| formula | symmetry | case | method | E_f [eV] |
|---|---|---|---|---|
| KMgCuS2 | P2/c | neutral Mg-site vacancy, 40-atom cell, from the pure elements | PBEsol | 4.71 |
| LaAuOS | Cmme | neutral La-site vacancy, 32-atom cell, from the pure elements | r²SCAN | 10.86 |